Simulation summary

formula, case, theory, E_mix (reference: Bi₄Sb₂Te₉ and Bi₄Sb₂S₉ sheets of the same type) [meV atom⁻¹]
Bi₄Sb₂TeS₈, two-dimensional (2D) nanosheet, PET-OMAD-S (machine-learned potential), 29.20